DFT results

Q: What does CCSD(T)//ωB97X-D3(BJ) give for the gas-phase dissociative ionization e⁻ + EtCOMe → CH3C(O)CH2⁺ (rearranged) + CH3 + 2 e⁻ (parent molecule: 2-butanone)?
A: The thermochemical threshold at 0 K is 10.31 eV.